Simulation summary

Task: estimate the r2SCAN, from the Fermi surface result for Hf2Te (space group C2/m).
Answer: mean plasma energy ħω_p 2.13 eV

Q: What does r2SCAN, from the Fermi surface give for Ti5Al2Sn (space group I4/mmm)?
A: The mean plasma energy ħω_p is 2.65 eV.

Task: estimate the r2SCAN, from the Fermi surface result for NiRhSn4 (space group I422).
Answer: mean plasma energy ħω_p 4.64 eV

Task: estimate the r2SCAN, from the Fermi surface result for HfAg3 (space group P4/nmm).
Answer: mean plasma energy ħω_p 5.04 eV

Q: What does r2SCAN, from the Fermi surface give for BaSrGa4 (space group P6/mmm)?
A: The mean plasma energy ħω_p is 3.31 eV.

Task: estimate the r2SCAN, from the Fermi surface result for Pd5Se4 (space group P2_1/c).
Answer: mean plasma energy ħω_p 2.73 eV

Task: estimate the r2SCAN, from the Fermi surface result for Sc2Rh3In (space group P-3m1).
Answer: mean plasma energy ħω_p 2.13 eV

Q: What does r2SCAN, from the Fermi surface give for Ti6N (space group P-31m)?
A: The mean plasma energy ħω_p is 2.25 eV.

Q: What does r2SCAN, from the Fermi surface give for ZrTi3N4 (space group Cmmm)?
A: The mean plasma energy ħω_p is 7.10 eV.

Q: What does r2SCAN, from the Fermi surface give for Chevrel phase LiMo6Se8 (space group R-3)?
A: The mean plasma energy ħω_p is 1.32 eV.

Q: What does r2SCAN+rVV10, from the Fermi surface give for CeRu2Si2 (space group I4/mmm)?
A: The mean plasma energy ħω_p is 3.31 eV.

Q: What does r2SCAN, from the Fermi surface give for KNb4O5F (space group P4/mmm)?
A: The mean plasma energy ħω_p is 2.59 eV.